Calculations on one Ar atom in Si22C22O33H66 supercell representing low-k OSG (SiCOH) with one terminal methyl per Si (most favorable site in one cell, center to nearest glass atom 2.24 Å before insertion, shortest contact after insertion 2.85 Å for Ar–H) with r2SCAN on r2SCAN+rVV10 geometries (remark: not checked against measurements; the glass is a bond-switching model) yield a solution energy (from the free gas, negative if bound) of -0.03 eV.
Calculations on the Cl–vacancy complex in Mo (Im-3m) (Cl coordinated by 9 Mo, vacancy formation energy included, Cl from HCl releasing H2) with r2SCAN+rVV10 on rescaled r2SCAN geometries (remark: not checked against measurements) yield a solution energy (without zero-point energy) of 3.99 eV and a solution energy (with zero-point energy from r2SCAN) of 3.98 eV.
Calculations on a Ru atom occupying a W lattice site (Ru_{W}) in W2C (P-31m) with r2SCAN (remark: not checked against measurements) yield a solution energy (against bulk Ru and bulk W) of 0.56 eV.
Calculations on one CO2 molecule in BPSG (Si28B6P4O75 model, Si:B:P = 14:3:2) (most favorable site in one cell, center to nearest glass atom 2.88 Å before insertion, shortest contact after insertion 2.71 Å for O–B) with r2SCAN on r2SCAN+rVV10 geometries (remark: not checked against measurements; the glass is a bond-switching model) yield a solution energy (from the free gas, negative if bound) of -0.07 eV.
With optB86b-vdW on r2SCAN geometries, we obtain for a Ru atom occupying a Si lattice site (Ru_{Si}) in MoSi2 (I4/mmm) (remark: not checked against measurements; may not be converged with the cell's size) a solution energy (against bulk Ru and bulk Si) of 3.31 eV.
With r2SCAN on r2SCAN+rVV10 geometries, we obtain for one HF molecule in densified amorphous SiO2 (at one cell's lowest site, centred 2.47 Å from the nearest atom of the undisturbed glass, closest contact H to O 1.57 Å) (remark: not checked against measurements; the glass is a bond-switching model) a solution energy (from the free gas, negative if bound) of -0.29 eV.
Calculations on one He atom in organosilicate glass (SiCOH) with one methyl group to three Si (modelled as Si30C10O55H30) (at one cell's lowest site, centred 2.87 Å from the nearest atom of the undisturbed glass, closest contact He to H 2.88 Å) with rev-vdW-DF2 on r2SCAN+rVV10 geometries (remark: not checked against measurements; the glass is a bond-switching model) yield a solution energy (from the free gas, negative if bound) of -0.04 eV.
With HSE06 on r2SCAN geometries, we obtain for an additional Sr atom in carbon-doped oxide (SiCOH) with one methyl per Si atom (charge q = +2, EF − E_VBM = Eg/2, mean of the per-cell minimum-energy sites) (remark: not checked against measurements; the glass is a bond-switching model) a solution energy (against a free Sr atom) of -2.64 eV.
With PBEsol on r2SCAN geometries, we obtain for an added Ag atom in a-Ti37Al27C36 (seeded in the largest open-volume sites and relaxed, site-averaged) (remark: not checked against measurements; a learned potential made the glass; the glass settled further at some sites) a solution energy (against bulk Ag) of 0.56 eV.
With PBEsol on r2SCAN geometries, we obtain for an added Rh atom in a-Ti47N33O20 (seeded in the largest open-volume sites and relaxed, site-averaged) (remark: not checked against measurements; a learned potential made the glass; the glass settled further at some sites) a solution energy (against bulk Rh) of 0.91 eV.
With RPBE on r2SCAN geometries, we obtain for a Co atom occupying a C lattice site (Co_{C}) in MoC (P-6m2) (remark: not checked against measurements) a solution energy (against bulk Co and diamond) of 4.78 eV.
With r2SCAN+rVV10 on r2SCAN geometries, we obtain for an extra Ru atom in amorphous ZrO2 (charge +2, Fermi level at mid-gap, mean over cells' lowest sites) (remark: not checked against measurements; a learned potential made the glass) a solution energy (against bulk Ru) of 1.45 eV and a solution energy (against a free Ru atom) of -5.22 eV.
Calculations on an added Li atom in a-Si4O5N2 (charge q = +1, EF − E_VBM = Eg/2, mean of the per-cell minimum-energy sites) with DD-PBE0 on r2SCAN geometries (remark: not checked against measurements; a learned potential made the glass) yield a solution energy (against a free Li atom) of -3.15 eV.
With PBEsol on r2SCAN geometries, we obtain for an added Sb atom in a-Si2N2O (q = 0, ensemble mean over amorphous models, lowest-energy site in each) (remark: not checked against measurements; a learned potential made the glass; the guest binds to a flaw of the glass in some cells; the glass settled further in some cells) a solution energy (against bulk Sb) of 2.62 eV and a solution energy (against a free Sb atom) of -0.48 eV.
With rev-vdW-DF2 on r2SCAN+rVV10 geometries, we obtain for one H2O molecule in Al3O3N in non-crystalline form (most favorable site in one cell, center to nearest glass atom 2.11 Å before insertion, shortest contact after insertion 1.58 Å for H–O) (remark: not checked against measurements; a learned potential made the glass; for the intact gas, which may also react with the glass) a solution energy (from the free gas, negative if bound) of 0.01 eV.
Calculations on a Hf atom occupying a Sc lattice site (Hf_{Sc}) in ScAl3 (Pm-3m) (chemical potentials bounded by the elemental phases or spontaneous vacancy formation, competing compounds not considered) with PBEsol on r2SCAN geometries (remark: not checked against measurements) yield a solution energy (Al-rich, Hf from bulk Hf) of -1.65 eV and a solution energy (Sc-rich, Hf from bulk Hf) of 0.25 eV.
With HSE06 on r2SCAN geometries, we obtain for interstitial Zn in Si-rich a-SiN:H (13 at.% H) (q = 0, ensemble mean over amorphous models, lowest-energy site in each) (remark: not checked against measurements; the glass is a bond-switching model) a solution energy (against a free Zn atom) of -0.11 eV.
Calculations on one triplet O2 molecule in hydrogenated amorphous SiC with 42 atomic percent hydrogen (simulated as Si40C44H60) (most favorable site in one cell, center to nearest glass atom 2.92 Å before insertion, shortest contact after insertion 2.63 Å for O–H) with rev-vdW-DF2 on r2SCAN+rVV10 geometries (remark: not checked against measurements; the glass is a bond-switching model; the search can miss sites where the gas takes an electron or reacts) yield a solution energy (from the free gas, negative if bound) of -0.33 eV.
With RPBE on r2SCAN geometries, we obtain for a Co atom occupying an Al lattice site (Co_{Al}) in AlV2C (P63/mmc) (remark: not checked against measurements) a solution energy (against bulk Co and bulk Al) of 0.99 eV.
With r2SCAN, we obtain for an added Ir atom in a-W64B20N16 (seeded in the largest open-volume sites and relaxed, site-averaged) (remark: not checked against measurements; a learned potential made the glass) a solution energy (against bulk Ir) of 0.14 eV.
With r2SCAN, we obtain for an additional Li atom in carbon-doped oxide (SiCOH) with one methyl per Si atom (charge q = +1, EF − E_VBM = Eg/2, mean of the per-cell minimum-energy sites) (remark: not checked against measurements; the glass is a bond-switching model) a solution energy (against bulk Li) of -1.27 eV and a solution energy (against a free Li atom) of -2.85 eV.
With rev-vdW-DF2 on r2SCAN+rVV10 geometries, we obtain for one Ar atom in Al2O3 in non-crystalline form (most favorable site in one cell, center to nearest glass atom 2.37 Å before insertion, shortest contact after insertion 2.71 Å for Ar–Al) (remark: not checked against measurements; a learned potential made the glass) a solution energy (from the free gas, negative if bound) of 0.95 eV.
Calculations on one F atom captured by the W monovacancy in WN (Pm-3m) (3-fold W-coordinated F, matrix N moved away from the lattice positions, vacancy E_f included, relative to F in F2(g) and removed W in its elemental phase) with r2SCAN (remark: not checked against measurements) yield a solution energy (without zero-point energy) of -0.45 eV and a solution energy (with zero-point energy) of -0.43 eV.
With PBEsol on rescaled r2SCAN geometries, we obtain for the He–vacancy complex in W (Im-3m) (14-fold W-coordinated He, vacancy E_f included, He chemical potential set by He gas) (remark: not checked against measurements) a solution energy (without zero-point energy) of 4.93 eV and a solution energy (with zero-point energy from r2SCAN) of 5.02 eV.